Calculated properties

Mg$_5$Hf (P2/m, #10); PBEsol; electronic DOS in a window of about ±0.4 eV centered on the Fermi energy: 0.642 states/eV per atom
SnPdTi$_6$ (Pm$\bar{3}$, #200); r2SCAN; electron-phonon resistivity at 300 K: 112.8 micro-ohm cm
ordered SrSn$_2$Sb$_{0.5}$As$_{1.5}$ (Cm, #8); r2SCAN; ρ$_{calc}$: 5.662 g cm⁻³; mean nearest-neighbour (NN) spacing: 2.886 Å; a: 18.35 Å; unit-cell parameter b: 4.311 Å; c-axis length: 7.461 Å; cell angle beta (conventional cell): 97.88 deg
In2Al2PBi3 (P3m1); SOGGA; heat of formation: 0.11 eV/atom